* otherwise uncovered germanium (001) surface with 2×1 periodicity, reaction Cl* + H* → HCl(g) (recombinative desorption) at neighbouring atoms of two dimers in one row (Ge-Cl and Sn-H), lateral cell area of 2.56 nm²: rev-vdW-DF2//r2SCAN+rVV10 (remark: r2SCAN+rVV10 missed its lab check on barriers) activation energy barrier (Ea) 0.91 eV, reverse activation barrier measured from the adsorbed final state 0.14 eV, overall barrier height, largest energy difference between any state and a later, higher one, counting desorption 1.06 eV
* OH-terminated amorphous TiO2 (4.1 OH nm⁻²), reaction O-H* + HfCp(OMe)3 → O-Hf(C5H5)(OMe)2* + MeOH (HfCp(OMe)3 = (cyclopentadienyl)trimethoxohafnium), slab cell with a surface area of 1.46 nm²: r2SCAN+rVV10 (remark: this method missed its lab check on barriers; one patch of a glass that a learned potential made) barrier height measured from the adsorbed state 0.39 eV, ETS relative to the separated reactants -2.01 eV
* amorphous HfO2 with 6.7 OH per nm², reaction WCl5 → WCl4* + Cl*, 1.19 nm² cell: HSE06-D3(BJ)//r2SCAN+rVV10 (remark: r2SCAN+rVV10 missed its lab check on barriers; a higher saddle may lie on the way; includes a rearrangement of the surface; one patch of a glass that a learned potential made; other bonds change too) barrier height measured from the adsorbed state 0.25 eV
* OH-terminated amorphous Ta2O5 (4.7 OH nm⁻²), reaction O-H* + SiMe2(NMe2)2 → O-SiMe2(NMe2)* + HNMe2 (SiMe2(NMe2)2 = bis(dimethylamino)dimethylsilane), slab cell with a surface area of 1.27 nm²: HSE06-D3(BJ)//r2SCAN+rVV10 (remark: r2SCAN+rVV10 missed its lab check on barriers; a lower path may exist; one patch of a glass that a learned potential made; the saddle may be that of another motion; the slab has a lower form) barrier height measured from the adsorbed state 0.52 eV, ETS relative to the separated reactants -0.97 eV
* amorphous Si3N4 with 4.3 NH2 and 4.3 NH per nm², reaction nPrCOOH → C4H7O2* + H* (by O-H scission, opening one of the surface's Si-N bonds; nPrCOOH = butanoic acid), 1.16 nm² cell: HSE06-D3(BJ)//r2SCAN+rVV10 (remark: r2SCAN+rVV10 missed its lab check on barriers; its edge-sharing tetrahedra may be unusually reactive; one patch of a glass that a learned potential made; the slab has a lower form) barrier height measured from the adsorbed state 0.50 eV, ETS relative to the separated reactants -0.69 eV
* OH-terminated amorphous SiO2 (4.1 OH nm⁻²), reaction APTES → C9H22NO3Si* + H* (by N-H scission, opening one of the surface's Si-O bonds; APTES = (3-aminopropyl)triethoxysilane), slab cell with a surface area of 1.45 nm²: optB88-vdW//r2SCAN+rVV10 (remark: r2SCAN+rVV10 missed its lab check on barriers; a lower path may exist; one patch of a glass that a learned potential made; the slab has a lower form) barrier height measured from the adsorbed state 1.32 eV, ETS relative to the separated reactants -0.71 eV
* amorphous hydrogenated silicon carbonitride (a-SiCN:H) containing 39 at.% hydrogen (Si36N22C28H54 model), reaction Si-N + CH3OH → Si-OCH3 + H-N of one molecule with one Si-N bond, for the bond with the lowest-energy transition state found: PBE0-D3(BJ) on r2SCAN+rVV10 geometries (remark: barely checked against measurements; the glass is a bond-switching model; probably about 0.2 eV too low, to judge by coupled cluster on molecules; the attacked bond doesn't fully break) E_act with respect to the molecule's most favorable state next to the bond 0.94 eV
* amorphous Si2N2O with 1.7 NH2, 3.4 OH and 3.4 NH per nm², reaction N-H* + MoOCl4 → N-MoOCl3* + HCl, 1.18 nm² cell: HSE06-D3(BJ)//r2SCAN+rVV10 (remark: r2SCAN+rVV10 missed its lab check on barriers; a lower path may exist; its edge-sharing tetrahedra may be unusually reactive; one patch of a glass that a learned potential made; other bonds change too; the slab has a lower form) barrier height measured from the adsorbed state 0.95 eV, ETS relative to the separated reactants -0.30 eV